Hg1 Pb2 Se5 Sn2 (space group Cm) by r²SCAN (remark: doubtful: the cells may differ in a second way, such as a distortion that only some of them made, so their differences needn't come from the stated change) => volume 27.9 Å³ per atom
La1 N2 O3 Sc3 (space group Cm) by r²SCAN => volume 14.2 Å³ per atom
Br4 Ca1 Li1 Na1 (space group Cm) by PBEsol+D3(BJ) => volume 25.6 Å³ per atom
C3 Nb2 Ru2 (space group P-1) by PET-OMat-S (machine-learned potential) => volume 12.2 Å³ per atom
As1 La2 Te1 (space group P4/mmm) by r²SCAN => volume 32.0 Å³ per atom
Hf1 O1 Sc3 (space group Cm) by PBEsol => volume 18.2 Å³ per atom
Fe3 Ni4 (space group Immm) by PET-OMat-S (machine-learned potential) => volume 11.2 Å³ per atom
Bi3 In1 Se6 (space group Cmc2_1) by PET-OMat-S+D3(BJ) (machine-learned potential) => volume 28.3 Å³ per atom